DFT results

PBEsol ΔSCF on r2SCAN+rVV10 geometries gives a surface W atom (bonded to 10 W, and to C and Al of the adsorbate; 0.1 Å above the adsorbate-free surface's top heavy atom) beside the adsorbed product of the step AlHMe2 → AlMe2* + H* on uncovered (110) face of tungsten (coverage 0.88 per nm²) (remark: its lab check passed, but had no case like this; the product may have lower forms) an EB(W 4f7/2) (EF = 0, calibrated to one experimental line) of 31.27 eV and a W 4f7/2 binding energy shift relative to the substrate peak of -0.12 eV.